Simulation summary

When the reaction Ru(chd)(CO)3 → Ru(chd)(CO)2* + CO* (Ru(chd)(CO)3 = tricarbonyl(1,3-cyclohexadiene)ruthenium) on bare TiN(100) (1.16 nm² cell, gas at 10 Pa) is calculated with transition-state theory on r2SCAN+rVV10 (remark: this method missed its lab check on sticking probabilities; the product can fall back, so it assumes a further step that takes 1 s), the log10(r_net / s⁻¹) per site at 150 °C, competing reactions neglected is 1.2, the log10(r_net / s⁻¹) per site at 250 °C, competing reactions neglected is -0.1, the log10(r_net / s⁻¹) per site at 350 °C, competing reactions neglected is -2.5 and the log10(r_net / s⁻¹) per site at 450 °C, competing reactions neglected is -4.2.
We ran optB88-vdW//rev-vdW-DF2 on cyclo[CH(SiH3)CHCHCHCH] adsorbed on Si-terminated C49-TiSi2(021) (axes a < c < b) (remark: the same calculation in rev-vdW-DF2 missed its lab check) and found that its adsorption energy E_ads (negative = bound) is -1.50 eV and its energy of formation from SiH4(g), CH4(g) and H2(g) is 4.47 eV.
We ran RPBE on interstitial N at the coincidence interface of RuAl(110) with N-terminated TiN(111) (one solute atom per 1.64 nm², matched at 13:21 surface cells, rotated by 11.3°, TiN strained by 1.7% and -1.2%) (remark: the same calculation in r2SCAN missed its lab check; an idealized interface, with no sites tried inside the TiN) and found that its Rice-Wang strengthening energy per solute atom (positive = strengthening, negative = embrittling), solute remaining on the TiN surface is -0.48 eV.
We ran r2SCAN+rVV10 on GaCl3 on α-quartz SiO2(0001) with 9.7 geminal silanols per nm² (coverage 0.70 per nm², intact) and found that its minimum Ga-O distance between adsorbate Ga and surface O is 2.00 Å, its O-H(surf)···Cl hydrogen bond length (shortest, H···Cl) is 2.23 Å and its maximum change in Ga–Cl bond length upon adsorption is 0.071 Å.